DFT-r2SCAN run on triclinic BiMgMnO6 in P-1 finished: mean Bader effective charge QB of Bi = 2.58 e, mean Bader effective charge QB of Mg = 1.78 e, mean Bader effective charge QB of Mn = 2.00 e, mean Bader effective charge QB of O = -1.06 e
r²SCAN+U run on Li3MnAsO6 in C2 finished: mean Bader effective charge QB of Li = 0.90 e, mean Bader effective charge QB of Mn = 1.99 e, mean Bader effective charge QB of As = 2.84 e, mean Bader effective charge QB of O = -1.26 e
DFT-r2SCAN run on orthorhombic AuMg5Pd6 in Immm finished: mean Bader effective charge QB of Mg = 1.59 e, mean Bader effective charge QB of Pd = -1.20 e, mean Bader effective charge QB of Au = -0.71 e
DFT-r2SCAN run on monoclinic Al4O11Y4 in Pm finished: mean Bader effective charge QB of Y = 2.16 e, mean Bader effective charge QB of Al = 2.31 e, mean Bader effective charge QB of O = -1.62 e
r²SCAN+U run on orthorhombic LaNi2O8Sr3 in Amm2 finished: mean Bader effective charge QB of Sr = 1.59 e, mean Bader effective charge QB of La = 2.11 e, mean Bader effective charge QB of Ni = 1.47 e, mean Bader effective charge QB of O = -1.23 e
DFT-r2SCAN run on orthorhombic CrIr4V3 in Cmmm finished: mean Bader effective charge QB of V = 1.25 e, mean Bader effective charge QB of Cr = 0.83 e, mean Bader effective charge QB of Ir = -1.14 e
DFT-r2SCAN run on orthorhombic FeRh6Zn5 in Immm finished: mean Bader effective charge QB of Fe = 0.77 e, mean Bader effective charge QB of Rh = -0.50 e, mean Bader effective charge QB of Zn = 0.45 e
DFT-r2SCAN run on Mg3Co2Ga3 in Pnma finished: mean Bader effective charge QB of Mg = 1.56 e, mean Bader effective charge QB of Co = -1.10 e, mean Bader effective charge QB of Ga = -0.83 e
r²SCAN+U run on orthorhombic CuLiO4Pt in Imma finished: mean Bader effective charge QB of Li = 0.91 e, mean Bader effective charge QB of Cu = 1.23 e, mean Bader effective charge QB of Pt = 1.73 e, mean Bader effective charge QB of O = -0.97 e
DFT-r2SCAN run on monoclinic ordered Rb0.5Na0.5AsO3 in C2/c finished: mean Bader effective charge QB of Rb = 0.89 e, mean Bader effective charge QB of Na = 0.91 e, mean Bader effective charge QB of As = 2.75 e, mean Bader effective charge QB of O = -1.22 e
DFT-r2SCAN run on orthorhombic AgPd5Sc2 in Pbam finished: mean Bader effective charge QB of Sc = 1.65 e, mean Bader effective charge QB of Pd = -0.61 e, mean Bader effective charge QB of Ag = -0.26 e
DFT-r2SCAN run on CaPd3Al5 in Cmcm finished: mean Bader effective charge QB of Ca = 1.48 e, mean Bader effective charge QB of Pd = -2.97 e, mean Bader effective charge QB of Al = 1.49 e
DFT-r2SCAN run on triclinic CaO8Se2U in P-1 finished: mean Bader effective charge QB of Ca = 1.67 e, mean Bader effective charge QB of U = 3.08 e, mean Bader effective charge QB of Se = 2.09 e, mean Bader effective charge QB of O = -1.12 e
DFT-r2SCAN run on orthorhombic La4PdRu2 in Fdd2 finished: mean Bader effective charge QB of La = 1.15 e, mean Bader effective charge QB of Ru = -1.62 e, mean Bader effective charge QB of Pd = -1.39 e
DFT-r2SCAN run on Nb5Mo4Al in P4/mmm finished: mean Bader effective charge QB of Nb = 0.50 e, mean Bader effective charge QB of Mo = -0.61 e, mean Bader effective charge QB of Al = -0.06 e
DFT-r2SCAN run on tetragonal NbPt9V2 in P4/mmm finished: mean Bader effective charge QB of Nb = 1.73 e, mean Bader effective charge QB of V = 1.39 e, mean Bader effective charge QB of Pt = -0.50 e